Computed values

| Formula | Symmetry | Method | Formation energy [eV/atom] |
|---|---|---|---|
| CsTaBr6 | R-3, No. 148 | r²SCAN+rVV10 | -1.36 |
| OsAsSe | P21/c, No. 14 | r²SCAN+rVV10 | -0.35 |
| Ba4Pt | R-3m, No. 166 | r²SCAN+rVV10 | -0.39 |
| KAgAu | Pmma, No. 51 | r²SCAN+rVV10 | -0.10 |